Calculated properties

Crystal	Space group	Theory	Result
Y₂BeO₄	Pnma	r2SCAN	mean onsite force constant of the yttrium atoms 243 N/m; mean onsite force constant of the beryllium atoms 309 N/m; mean onsite force constant of the oxygen atoms 208 N/m
wolframite-type magnesium tungstate	-	r2SCAN	mean onsite force constant of the magnesium atoms 143 N/m; mean onsite force constant of the tungsten atoms 776 N/m; mean onsite force constant of the oxygen atoms 273 N/m
BaYCo₂O₅	P1	r2SCAN+U	mean onsite force constant of the barium atoms 100 N/m; mean onsite force constant of the yttrium atoms 168 N/m; mean onsite force constant of the cobalt atoms 238 N/m; mean onsite force constant of the oxygen atoms 150 N/m
Mg₂AlCr₃S₈	R3̄m	r2SCAN	mean onsite force constant of the magnesium atoms 116 N/m; mean onsite force constant of the aluminum atoms 136 N/m; mean onsite force constant of the chromium atoms 194 N/m; mean onsite force constant of the sulfur atoms 149 N/m
Ba₂CaF₈	Cm	r2SCAN	mean onsite force constant of the barium atoms 107 N/m; mean onsite force constant of the calcium atoms 117 N/m; mean onsite force constant of the fluorine atoms 62 N/m
MgHg3Te4	I-42m	r2SCAN+rVV10	mean onsite force constant of the magnesium atoms 79 N/m; mean onsite force constant of the mercury atoms 62 N/m; mean onsite force constant of the tellurium atoms 101 N/m
La₃WO₆(BO₃)	P6₃	r2SCAN	mean onsite force constant of the lanthanum atoms 188 N/m; mean onsite force constant of the tungsten atoms 663 N/m; mean onsite force constant of the boron atoms 612 N/m; mean onsite force constant of the oxygen atoms 233 N/m
Ba₂LaRuO₆	R3̄	r2SCAN	mean onsite force constant of the barium atoms 77 N/m; mean onsite force constant of the lanthanum atoms 221 N/m; mean onsite force constant of the ruthenium atoms 526 N/m; mean onsite force constant of the oxygen atoms 147 N/m
Cs₂YbCl₄	I4/mmm	r2SCAN+rVV10	mean onsite force constant of the cesium atoms 23 N/m; mean onsite force constant of the ytterbium atoms 114 N/m; mean onsite force constant of the chlorine atoms 48 N/m
Ba₂RhO₃F	P4/nmm	r2SCAN	mean onsite force constant of the barium atoms 109 N/m; mean onsite force constant of the rhodium atoms 377 N/m; mean onsite force constant of the oxygen atoms 139 N/m; mean onsite force constant of the fluorine atoms 34 N/m
perovskite YVO₃	Pnma	r2SCAN+U	mean onsite force constant of the yttrium atoms 216 N/m; mean onsite force constant of the vanadium atoms 332 N/m; mean onsite force constant of the oxygen atoms 195 N/m
MgFeCr4O8	Cm	r2SCAN+U	mean onsite force constant of the magnesium atoms 192 N/m; mean onsite force constant of the iron atoms 156 N/m; mean onsite force constant of the chromium atoms 376 N/m; mean onsite force constant of the oxygen atoms 238 N/m